Computed values

Calculations on PtCu5Zn6 [Cmmm] with r²SCAN yield a reflectance (450 nm) of 46 %, a reflectance (550 nm) of 73 %, a reflectance (633 nm) of 89 % and a reflectance (650 nm) of 90 %. With r²SCAN, we obtain for Zn6P5 [R-3c] a reflectance (450 nm) of 44 %, a reflectance (550 nm) of 37 %, a reflectance (633 nm) of 30 % and a reflectance (650 nm) of 29 %. Calculations on Cs2AgInAt6 [Fm-3m] with r²SCAN+rVV10 yield a reflectance (450 nm) of 19 %, a reflectance (550 nm) of 14 %, a reflectance (633 nm) of 15 % and a reflectance (650 nm) of 16 %. Calculations on BaAg6Al4 [P-6m2] with r²SCAN yield a reflectance (450 nm) of 64 %, a reflectance (550 nm) of 64 %, a reflectance (633 nm) of 69 % and a reflectance (650 nm) of 71 %.